DFT results

Compound  System  Functional  Remark  Infrared intensity I⊥ (per cell, field perpendicular to the surface plane) [km/mol]
hydroxylated α-cristobalite SiO2(101) (single silanols, 4.9 OH/nm²)  band of the torsion of OH bonded to Si (mixed with the Si-O stretch of OH bonded to Hf and Si; one mode per cell) at the reacting site after the step O-HfCl2(OH)* + H2O → O-HfCl(OH)2* + HCl (earlier: HfCl4 binds at O-H and loses Cl as HCl, then H2O replaces the grafted group's Cl with OH, releasing HCl), simulation cell of 1.6 nm²  rev-vdW-DF2  not checked against measurements; the product may have lower forms  19